DFT results

Mg substituting for Ni at the Σ3 (111)[1-10] symmetric tilt grain boundary in NiAl with the CsCl structure, most favorable segregation site, 1 solute per 0.57 nm² / r²SCAN / r<sub>min</sub>(Mg–Al) measured from the solute 2.60 angstrom / r<sub>min</sub>(Mg–Ni) measured from the solute 2.71 angstrom / Bader charge of the Mg solute 1.57 e / Mg solute Voronoi volume 13.0 Å³
reaction [Bi(C<sub>2</sub>H<sub>3</sub>N<sub>3</sub>)(H<sub>2</sub>O)<sub>7</sub>]³⁺ + C<sub>2</sub>H<sub>3</sub>N<sub>3</sub> ⇌ [Bi(C<sub>2</sub>H<sub>3</sub>N<sub>3</sub>)<sub>2</sub>(H<sub>2</sub>O)<sub>6</sub>]³⁺ + H<sub>2</sub>O in aqueous solution, ligand, in any protonation state: 1,2,4-triazole / PBE0-D3(BJ)/SMD//B3LYP-D4 with 12 explicit outer waters (remark: the same calculation in ωB97M-V/SMD missed its lab check; the method's mean absolute error on like measurements is 3.3 log units) / log10 of the stability constant at 25 °C 1.4
sandwich of non-crystalline Al<sub>2</sub>O<sub>3</sub> between molybdenum (110) slabs enriched in oxygen by 6.2 atoms per nm², Al atom (bonded to 5 O at 1.79 to 2.01 Å and 1 Cl at 2.49 Å; bonded to the added Cl; 3.5 Å into the amorphous Al2O3 from the electrode's outer plane) at interstitial Cl (2.2 Å into the amorphous Al2O3 from the electrode's outer plane) in a stack / LAK ΔSCF on r2SCAN geometries (remark: atoms' shifts narrowly missed their lab check; one small model of the interface; the stack has a lower, rebuilt form; includes a wider rearrangement of the stack; the frozen core made Al's shifts 12% off in test molecules) / ΔE<sub>B</sub>(Al 2p) relative to the same atom in the defect-free system -0.16 eV
Ru2Si [Pnma], free-standing 0.93 nm diameter [010] nanowire, 21 atoms per repeat, as Ru14Si7, 300 K, current along the wire / r²SCAN (remark: not checked against measurements; magnetic here, unlike the bulk, perhaps spuriously; functionals differ widely on its moments; another spin state competes) / ballistic conductance G<sub>b</sub> with E<sub>F</sub> shifted by -0.2 eV 4.07 G₀ / ballistic conductance G<sub>b</sub> with E<sub>F</sub> shifted by -0.1 eV 3.87 G₀ / ballistic conductance G<sub>b</sub> with E<sub>F</sub> shifted by +0.1 eV 3.17 G₀ / ballistic conductance G<sub>b</sub> with E<sub>F</sub> shifted by +0.2 eV 3.80 G₀
gas-phase reaction YCl<sub>3</sub>(C5H5N) → YCl<sub>3</sub> + C5H5N, py: pyridine / B2GP-PLYP-D3(BJ)//ωB97X-D3(BJ) (remark: not checked against measurements) / bond strength (BDE, 0 K) 1.75 eV
AlN, O<sub>N</sub>–O<sub>N</sub> complex, charge -1, spin 1/2, about C1 symmetry, nucleus: Al with 4 N at 1.87 to 1.90 Å, 3.2 Å from the atom with the most spin / r2SCAN on HSE06 geometries (remark: this charge is never the stable one; the isotropic part lacks core polarization) / isotropic ²⁷Al HFCC 29.6 MHz / ²⁷Al dipolar hyperfine coupling b (A<sub>∥</sub> = a<sub>iso</sub> + 2b) 1.53 MHz
the reaction SiH3Cl* → SiH3* + Cl* on Co/Si-terminated CoSi(100) precovered with 2.6 acac per nm², 1.56 nm² cell, acac: acetylacetonate / RPBE//rev-vdW-DF2 (remark: the barrier may be too high, as the path starts above the reactants' lowest state; the clean surface's cell may differ in width) / coverage-induced shift of the transition-state energy from its clean-surface value, both relative to the gas phase 1.66 eV
ethanethiol adsorbed on clean IrO<sub>2</sub>(110), coverage 0.83 per nm², reacted: split into C2H5S (on Ir) and H (on O), 1 S-H bond opened / r2SCAN+rVV10 (remark: this method missed its lab check; the thin slab distorts; other products may be lower) / ΔE<sub>ads</sub>, reactive, from the gas phase (exothermic < 0) -3.81 eV
C<sub>2</sub>H<sub>6</sub> on an unpassivated rutile SnO<sub>2</sub>(110) surface, undissociated, 0.78 molecules/nm² / r2SCAN+rVV10 / Bader charge on the adsorbate (net, positive for electron loss) 0.06 e / vacuum-level change caused by the adsorbate -0.44 eV
interstitial H in amorphous Ga-Zn oxide (Ga:Zn = 2:1), 168-atom sample no. 7, Fermi level at the conduction band minimum, against ½H2 / r²SCAN (remark: a learned potential made the glass; the activation energy is too high, to judge by measurements) / formation plus migration energy for long-range diffusion, from the lowest-energy site, charge state +1 0.42 eV
amorphous In-Zn mixed oxide with a molar In-to-Zn ratio of 1:5, O atom (bonded to 4 Zn; to 1 In and 3 Zn without the defect; 2.93 Å from the defect) at an O vacancy with one H 4.0 Å away (charge -1; as H on metal; the missing O was bonded to 4 Zn; the metals nearest to the vacant site are In at 1.9 Å, Zn at 2.0 Å, Zn at 2.0 Å, Zn at 2.0 Å and In at 3.2 Å) / LAK on r2SCAN geometries (remark: such values missed their lab check; a learned potential made the glass; it may ionize in a larger cell; metals trap two of the electrons, and in HSE06 such forms are almost never as stable as charge +1) / ¹⁷O quadrupolar coupling constant C_Q -1.65 MHz
F<sub>2</sub> on W(110) bearing a (2×1) half layer of O at threefold sites, coverage 0.88 per nm², reacted: split into 2 × F (on W), 1 F-F bond opened / vdW-DF2 (remark: not checked against measurements) / ΔE<sub>ads</sub>, reactive, from the gas phase (exothermic < 0) -7.45 eV
bilayer of GaSe-type In2SSe (S-In-In-Se from the bottom) on InSe in AbbA BaaB stacking, stacking sequence read from the bottom up, capital letters denote anions, lattice-matched by strain / DFT-LDA (remark: not checked against measurements) / spacing of the atomic planes bounding the van der Waals gap 2.899 angstrom / electrostatic potential step Δφ across the slab (vacuum above minus below) 116.8 mV / ω<sub>shear</sub> (rigid layers) 13.3 cm⁻¹ / rigid-layer breathing mode frequency 26.2 cm⁻¹
HfO<sub>2</sub>/SiO<sub>2</sub>/Si(110), Si atom (bonded to 4 O at 1.60 to 1.73 Å; 2.3 Å from the defect's centre; 1.1 Å into the amorphous SiO2 from the Si/SiO2 interface at the channel's lower face) at interstitial H (charge +1; 1.5 Å into the amorphous SiO2 from the Si/SiO2 interface at the channel's lower face) in a stack / r2SCAN ΔSCF on HSE06 geometries (remark: atoms' shifts narrowly missed their lab check; one small model of the interface; the frozen core made Si's shifts 12% too large in test molecules; includes this model's interface dipole) / Si 2p CLS vs. the average BE inside defect-free Si 4.48 eV
A-La<sub>2</sub>O<sub>3</sub>, point defect Bi<sub>La</sub>, charge +2, on the O site with 4 La at 2.37 to 2.45 Å, atom: O with 1 Bi at 2.21 Å and 5 La at 2.65 to 3.25 Å, 2.2 Å from the defect / r²SCAN / ground-state Bader charge of O -1.29 e / Δq<sub>Bader</sub>(O) relative to the pristine bulk 0.15 e
gas-phase reaction ZrCl(OMe)3 → ZrCl(OMe)2 + OMe / a collision-limit estimate on PBE0-D3(BJ) (remark: not checked against measurements) / log10 k<sub>∞</sub> (s⁻¹), upper bound, 200 °C -30.8 / log10 k<sub>∞</sub> (s⁻¹), upper bound, 300 °C -22.0 / log10 k<sub>∞</sub> (s⁻¹), upper bound, 400 °C -15.8
aqueous-phase conversion of [Ru(C<sub>2</sub>H<sub>4</sub>NO<sub>2</sub>)(H<sub>2</sub>O)<sub>4</sub>]⁺ to [Ru(C<sub>2</sub>H<sub>4</sub>NO<sub>2</sub>)(OH)(H<sub>2</sub>O)<sub>3</sub>] with release of H⁺, ligand, in any protonation state: glycinate / LC-ωPBE-D3(BJ)/SMD//B3LYP-D4 with no outer waters and a literature proton hydration energy (remark: the same calculation in ωB97M-V/SMD missed its lab check; the method's mean absolute error on like measurements is 4.1 log units) / −log₁₀ K<sub>a</sub> (T = 25 °C) 13.9
Ti [P6<sub>3</sub>/mmc, no. 194], Hf impurity / PBEsol on r2SCAN geometries (remark: the same calculation in r2SCAN missed its lab check on differences between solutes; this route is in doubt) / equilibrium activation energy for diffusion by the vacancy mechanism, relative to its most stable site 2.64 eV
α-quartz O<sub>2</sub>Si [P3<sub>2</sub>21, no. 154], Sn<sub>Si</sub>–Sn<sub>Si</sub> complex, charge -1, spin 1/2, about C1 symmetry, nucleus: O with 1 Si at 1.59 Å and 1 Sn at 1.95 Å, 3.57 Å from the atom with the most spin / r2SCAN on HSE06 geometries (remark: a lower, rearranged state exists; in a test radical the isotropic part was over 25% off the all-electron value) / ¹⁷O isotropic hyperfine coupling constant -89.3 MHz / uniaxial hyperfine constant b of the oxygen-17 nucleus (A∥ = a + 2b) -6.46 MHz
reaction MoH2Cp2* → MoHCp2* + H* on Mo(110) / optB88-vdW//rev-vdW-DF2 (remark: the same calculation in rev-vdW-DF2 missed its lab check; it probably has a faster way to split) / transition-state energy referenced to the vapor-phase reactant -4.28 eV
W diffusion along the (21-31) twin boundary in hcp Ru / GGA-PBEsol (remark: the same calculation in r2SCAN missed its lab check) / diffusion activation energy along [-12-1-3], including any defect formation 3.32 eV / activation energy including any defect formation (in the plane, perpendicular to [-12-1-3]) 3.55 eV / activation energy difference relative to bulk diffusion, along the easiest direction -2.23 eV / activation enthalpy of s·δ·D<sub>gb</sub> relative to volume diffusion, lowest-energy direction -2.50 eV
zinc blende GaN with Zn on 37.5% of the cation sites and Mo on 12.5% of the cation sites, stress-free, one quasi-random Ga24Zn18Mo6N48 cell / HSE06 on r2SCAN+rVV10 geometries (remark: not checked against measurements; a structure wasn't relaxed in its final electronic state; a structure has almost no gap, so the k-mesh may be too coarse; sensitive to the k-mesh or electronic state) / energy relative to the wurtzite phase -50.0 meV per formula unit
β-N<sub>4</sub>Si<sub>3</sub> [P6<sub>3</sub>/m, no. 176], Si<sub>N</sub>–Si<sub>N</sub> complex, charge -1, spin 1/2, on the N site with 3 Si at a mean 1.73 Å and the N site with 3 Si at a mean 1.73 Å, about C1 symmetry, nucleus: Si with 4 N at 1.72 to 1.80 Å, 2.7 Å from the atom with the most spin / DD-PBE0 on HSE06 geometries (remark: this charge is never the stable one) / site spin magnetisation (Voronoi-cell integration) 0.151 electrons
alpha-Al2O3 [R-3c], N on O's site next to Zn on Al's site, charge +1, spin 1/2, about C1 symmetry / r2SCAN on HSE06 geometries (remark: this charge is never the stable one) / total spin population on the Al atoms 0.01 electrons / total spin population on the N atoms 0.69 electrons / total spin population on the O atoms 0.27 electrons / total spin population on the Zn atoms 0.03 electrons